DFT results

At the PET-OMat-S (machine-learned potential) level, Sn2Ag3Cu3Sb2 in Pm shows a formation energy per atom of 0.07 eV per atom.
According to r²SCAN, Zn2Pd2SrBa in C2/m has an electronic density of states near the Fermi level (within about 0.4 eV) of 0.414 states/eV per atom.
According to HISS, Ta incorporated on the Pt sublattice (TaPt) in Al3Pt2 in P-3m1 (1 of 18 replaced) has an electronic density of states near the Fermi level (within about 0.4 eV) of 0.183 states/eV per atom.
According to HSE06, a neutral Zr interstitial in Y2ZrP3 in I4/mmm (30-atom cell, from the pure elements) (remark: doubtful: it includes the strain energy of another functional's geometry) has a defect formation energy of 3.38 eV.
At the r²SCAN level, Pb incorporated on the Sn sublattice (PbSn) in Sn2Pd9Pt in P4/mmm (1 of 8 replaced) shows an electronic density of states near the Fermi level (within about 0.4 eV) of 0.854 states/eV per atom.
At the LDA level, a 2D slab of ZrCl in P-3m1 (1L) shows a calculated VBM–CBM gap of 0.00 eV.
At the SG4 level, the (11-20) surface of CaMg5As4 in P-3m1 (6.4 Å film) shows an ionisation energy of 4.44 eV.
At the EV93 level, Nb incorporated on the Hf sublattice (NbHf) (site 2 of 3) in Hf3S4Te2 in P3m1 (1 of 12 replaced) shows an electronic density of states near the Fermi level (within about 0.4 eV) of 0.279 states/eV per atom.